DFT results

When a 4-layer stack of MoS2 in AbA BcB AbA BaB stacking (sites lettered from the bottom, anions in capitals) is calculated with r2SCAN+rVV10 (remark: not checked against measurements), the mean electrostatic potential at layer 2's atoms minus layer 1's (from the bottom) is -45.9 mV, the electron transfer upward from layer 1 to layer 2 is 1.70 ×10¹² cm⁻², the mean electrostatic potential at layer 3's atoms minus layer 2's (from the bottom) is 54.1 mV, the electron transfer upward from layer 2 to layer 3 is -1.78 ×10¹² cm⁻², the mean electrostatic potential at layer 4's atoms minus layer 3's (from the bottom) is -7.6 mV and the electron transfer upward from layer 3 to layer 4 is 0.10 ×10¹² cm⁻².
When a 4-layer stack of BN in Ab Bc Ca Ab stacking (stacking notation starts at the bottom, capitals mark anions) is calculated with LDA (remark: not checked against measurements), the mean electrostatic potential at layer 2's atoms minus layer 1's (from the bottom) is 163.2 mV, the mean electrostatic potential at layer 3's atoms minus layer 2's (from the bottom) is 147.5 mV and the mean electrostatic potential at layer 4's atoms minus layer 3's (from the bottom) is 131.3 mV.